Calculated properties

At the rVV10 level, CrIrTe (space group Cmcm) shows a bulk modulus of 56 GPa.

According to r2SCAN, FeIrZn₄ (space group C2/m, No. 12) has a bulk modulus of 155 GPa.